Compound, Symmetry, System, Functional, Result
AgBiCl₄, -, "isolated sheet, on the lattice of NaBiCl4", PBEsol, softest optical mode frequency at q = 0 (negative if unstable) 23.89 cm-1
GaAl₅N₆, No. 146, -, PBEsol, "softest optical mode frequency at q = 0 (negative if unstable) 198.6 cm-1; orientationally averaged electronic relative permittivity ε_r,∞ 4.744; n_avg (long-wavelength limit, mean over directions) 2.178; extraordinary minus ordinary refractive index 0.049"
KAlHf2O6, P4/mmm, -, SevenNet-0 (machine-learned potential), softest optical mode frequency at q = 0 (negative if unstable) -332.1 cm-1
TaSbO5, I4mm, -, PBE, softest optical mode frequency at q = 0 (negative if unstable) -147.9 cm-1
In₂Te₂S, No. 166, -, PBE+D3(BJ), softest optical mode frequency at q = 0 (negative if unstable) -92.36 cm-1
LiHV₂O₆, No. 146, -, PET-OMAD-S (machine-learned potential), softest optical mode frequency at q = 0 (negative if unstable) -1435 cm-1
KNaI2, R-3m, +3% biaxial strain in the (0001) plane, PET-MAD-S 1.6 (machine-learned potential), softest optical mode frequency at q = 0 (negative if unstable) 51.84 cm-1
SnSe2, -, "sheet, +0.5% biaxial strain in its plane", SevenNet-0 (machine-learned potential), softest optical mode frequency at q = 0 (negative if unstable) 107.7 cm-1
MoO₂, -, isolated sheet, SevenNet-l3i5 (machine-learned potential), softest optical mode frequency at q = 0 (negative if unstable) 303.1 cm-1
MgCuO₂, No. 187, -, PBE, softest optical mode frequency at q = 0 (negative if unstable) 213.1 cm-1
Sn₂GeSi₇, No. 160, -, PET-OMAD-S (machine-learned potential), softest optical mode frequency at q = 0 (negative if unstable) 38.46 cm-1
TaCuAl2, I4/mmm, on the lattice of TaTiAl2, PBE, softest optical mode frequency at q = 0 (negative if unstable) 27.49 cm-1